Calculated properties

| Crystal | Case | Method | Remark | Result |
|---|---|---|---|---|
| reaction N2H4* → 2 NH2* on Ru(0001) precovered with 1.9 chd per nm² | 1.59 nm² cell, chd: 1,3-cyclohexadiene | harmonic transition-state theory on optB88-vdW//rev-vdW-DF2 | the same calculation in rev-vdW-DF2 missed its lab check on clean surfaces' barriers | decadic logarithm of the forward rate coefficient in s⁻¹ at 200 °C 11.5; decadic logarithm of the forward rate coefficient in s⁻¹ at 300 °C 11.8; decadic logarithm of the forward rate coefficient in s⁻¹ at 400 °C 12.0; log10 of the reverse rate constant in s⁻¹ at 300 °C, per site at unit coverages -6.2 |
| reaction SiH<sub>4</sub>* + Cl* → SiH<sub>3</sub>* + HCl* on Ni/Si-terminated NiSi(111) precovered with 6.9 Cl per nm² | A = 1.16 nm² | harmonic transition-state theory on RPBE//rev-vdW-DF2 | the layer rearranges into a higher form than its reference, and a lower one may exist; the surface itself rearranges; DFT didn't follow the whole path | common logarithm of the rate constant of the forward reaction in s⁻¹ per site, at 200 °C and unit coverages -4.0; common logarithm of the rate constant of the forward reaction in s⁻¹ per site, at 300 °C and unit coverages -1.2; common logarithm of the rate constant of the forward reaction in s⁻¹ per site, at 400 °C and unit coverages 0.8 |
| reaction CHCCHCHCHCCH* + O* → CHCCHCHCHCC* + OH* on the Rh(100) surface | - | harmonic transition-state theory on optB88-vdW//rev-vdW-DF2 | the same calculation in rev-vdW-DF2 missed its lab check on barriers | common logarithm of the rate constant of the forward reaction in s⁻¹ per site, at 200 °C and unit coverages -0.6; common logarithm of the rate constant of the forward reaction in s⁻¹ per site, at 300 °C and unit coverages 1.8; common logarithm of the rate constant of the forward reaction in s⁻¹ per site, at 400 °C and unit coverages 3.4; log10 of the reverse rate constant in s⁻¹ at 300 °C, per site at unit coverages 3.9 |
| Ir(CH<sub>2</sub>CHCH<sub>2</sub>)(CO)<sub>3</sub>(ads) → Ir(CH<sub>2</sub>CHCH)(CO)<sub>3</sub>(ads) + H(ads) on Ir(211) at a H precoverage of 5.5 nm⁻² | A = 1.82 nm² | harmonic transition-state theory on RPBE//rev-vdW-DF2 | an adsorbed state may be short-lived; it may split as it lands; may be too fast, as any rise to the separated fragments isn't counted | decadic logarithm of the forward rate coefficient in s⁻¹ at 200 °C 6.0; decadic logarithm of the forward rate coefficient in s⁻¹ at 300 °C 7.2; decadic logarithm of the forward rate coefficient in s⁻¹ at 400 °C 8.0 |
| dissociation of adsorbed CH<sub>3</sub>CH<sub>2</sub>I into adsorbed C<sub>2</sub>H<sub>5</sub> and I on CH<sub>2</sub>CHCH<sub>2</sub>-precovered Mo(110) (2.7 CH<sub>2</sub>CHCH<sub>2</sub> per nm²) | A = 1.12 nm² | harmonic transition-state theory on optB88-vdW//rev-vdW-DF2 | the same calculation in rev-vdW-DF2 missed its lab check on clean surfaces' barriers | decadic logarithm of the forward rate coefficient in s⁻¹ at 200 °C 10.9; decadic logarithm of the forward rate coefficient in s⁻¹ at 300 °C 11.2; decadic logarithm of the forward rate coefficient in s⁻¹ at 400 °C 11.5; log10 of the reverse rate constant in s⁻¹ at 300 °C, per site at unit coverages -5.3 |
| SiBrI<sub>2</sub>* → SiI<sub>2</sub>* + Br* on Si-terminated HfSi(210) (b < c < a) | - | harmonic transition-state theory on r²SCAN+rVV10//rev-vdW-DF2 | the same calculation in rev-vdW-DF2 missed its lab check on barriers; the saddle is mainly another motion than the bond's breaking; further bonds break past the saddle | decadic logarithm of the forward rate coefficient in s⁻¹ at 200 °C 11.6; decadic logarithm of the forward rate coefficient in s⁻¹ at 300 °C 11.8; decadic logarithm of the forward rate coefficient in s⁻¹ at 400 °C 11.9; log10 of the reverse rate constant in s⁻¹ at 300 °C, per site at unit coverages 7.0 |
| the reaction Al(C2H5)3* + CuI* → Al(C2H5)3I* + Cu* on Al/Cu-terminated θ-CuAl2(101) | - | harmonic transition-state theory on rev-vdW-DF2 | this method missed its lab check on barriers; only an estimate, as no saddle converged | common logarithm of the rate constant of the forward reaction in s⁻¹ per site, at 200 °C and unit coverages -0.8; common logarithm of the rate constant of the forward reaction in s⁻¹ per site, at 300 °C and unit coverages 1.4; common logarithm of the rate constant of the forward reaction in s⁻¹ per site, at 400 °C and unit coverages 2.9; log10 of the reverse rate constant in s⁻¹ at 300 °C, per site at unit coverages 4.0 |
| dissociation of adsorbed AlH(CH<sub>3</sub>)<sub>2</sub> into Al(CH<sub>3</sub>)<sub>2</sub>* and H* on the Al/Sc-terminated (111) surface of Al<sub>3</sub>Sc at a Cp precoverage of 3.0 nm⁻² | A = 2.03 nm² | harmonic transition-state theory on optB88-vdW//rev-vdW-DF2 | the same calculation in rev-vdW-DF2 missed its lab check on clean surfaces' barriers; the surface itself rearranges; may include a further rebuilding of the surface | decadic logarithm of the forward rate coefficient in s⁻¹ at 200 °C 11.3; decadic logarithm of the forward rate coefficient in s⁻¹ at 300 °C 11.5; decadic logarithm of the forward rate coefficient in s⁻¹ at 400 °C 11.7; log10 of the reverse rate constant in s⁻¹ at 300 °C, per site at unit coverages 10.4; log10(s<sub>r</sub>) at 300 °C, with s<sub>r</sub> the reactive sticking coefficient without blocking by the layer 0.0 |
| reaction TaH(NH2)Cp2* → TaHCp2(NH)* + H* on N-terminated ε-TaN(10-11) | - | harmonic transition-state theory on rev-vdW-DF2 | this method missed its lab check on barriers; an adsorbate's ring lies on the surface, and has nearly left its metal | decadic logarithm of the forward rate coefficient in s⁻¹ at 200 °C 8.2; decadic logarithm of the forward rate coefficient in s⁻¹ at 300 °C 9.0; decadic logarithm of the forward rate coefficient in s⁻¹ at 400 °C 9.7 |
| the reaction Ni(CH2CHCH2)(Cp)* + H* → Ni(Cp)* + CH3CHCH2* on Al/Ni-terminated NiAl(110) precovered with 10.7 H per nm² | 0.94 nm² cell | harmonic transition-state theory on RPBE//rev-vdW-DF2 | the path may rise further; only an estimate, as no saddle converged; may be too fast, as any rise to the separated fragments isn't counted | common logarithm of the rate constant of the forward reaction in s⁻¹ per site, at 200 °C and unit coverages 8.6; common logarithm of the rate constant of the forward reaction in s⁻¹ per site, at 300 °C and unit coverages 9.2; common logarithm of the rate constant of the forward reaction in s⁻¹ per site, at 400 °C and unit coverages 9.6 |
| Nb(CH<sub>3</sub>)<sub>3</sub>Cl<sub>2</sub>* dissociation to Nb(CH<sub>2</sub>)(CH<sub>3</sub>)<sub>2</sub>Cl<sub>2</sub>* + H* over Si-precovered, Si-terminated NbSi<sub>2</sub>(10-12) (13.7 adatoms/nm²) | A = 1.53 nm² | harmonic transition-state theory on RPBE//rev-vdW-DF2 | an adsorbed state may be short-lived; a ligand has nearly left the adsorbed molecule; the layer has a lower arrangement that the search missed; may be too fast, as any rise to the separated fragments isn't counted; the reactant is unbound in this method, so this means little | decadic logarithm of the forward rate coefficient in s⁻¹ at 200 °C 2.9; decadic logarithm of the forward rate coefficient in s⁻¹ at 300 °C 4.7; decadic logarithm of the forward rate coefficient in s⁻¹ at 400 °C 5.9 |
| reaction CH<sub>3</sub>CH(CH)NC(CH<sub>3</sub>)NCH(CH<sub>2</sub>)CH<sub>3</sub>* + O* → CH<sub>3</sub>CH(CH)NC(CH<sub>3</sub>)NCH(CH)CH<sub>3</sub>* + OH* on the Co(0001) surface | - | harmonic transition-state theory on r²SCAN+rVV10//rev-vdW-DF2 | the same calculation in rev-vdW-DF2 missed its lab check on barriers; its magnetic state may differ from rev-vdW-DF2's; the barrier may be far too high, as the path may not begin at the reactant's lowest pose | common logarithm of the rate constant of the forward reaction in s⁻¹ per site, at 200 °C and unit coverages 1.9; common logarithm of the rate constant of the forward reaction in s⁻¹ per site, at 300 °C and unit coverages 3.9; common logarithm of the rate constant of the forward reaction in s⁻¹ per site, at 400 °C and unit coverages 5.4; log10 of the reverse rate constant in s⁻¹ at 300 °C, per site at unit coverages 0.6 |